Computed values

At the DFT (r2SCAN) level, Co2 Ga1 Zn1 (I4/mmm) shows a calculated E_gap of 0.00 eV.
At the r²SCAN+rVV10 level, Ge1 La1 Ru1 (P4/nmm) shows a density of 7.93 g/cc, a ΔE vs. competing phases of -19 meV/atom, a cohesion energy of 5.74 eV/atom and a total DOS at the Fermi energy of 0.79 per eV per atom.
When RbCoF3 (Pm-3m) is measured, the Néel temperature is 98 K. According to r²SCAN linear response, Monte Carlo, perovskite RbCoF3 has an AFM transition temperature T_N from linear-response Jij of 188 K.
According to DFT (r2SCAN), La2 O7 Si2 (C2/m) has a calculated direct gap Eg^dir of 5.15 eV.